vdW-DF-cx gives S4 Sb1 V1 in No. 187 (spin-polarized, FM) a D(E) averaged from about 0.4 eV below to about 0.4 eV above E<sub>F</sub> of 0.529 states/eV per atom, a spin polarization near the Fermi level of -16.52 % and a highest spin moment of any atom of 0.753 Bohr magnetons.
PBE gives Ti3Ta3Al2C4 in P-3m1 (+0.8% biaxial strain in the (11-20) plane) a D(E) averaged from about 0.4 eV below to about 0.4 eV above E<sub>F</sub> of 0.296 states/eV per atom, a strain-induced change in total energy of 1.804 meV/atom and an average in-plane stress (σ<sub>xx</sub> + σ<sub>yy</sub>)/2 (tensile > 0) of 3.206 GPa.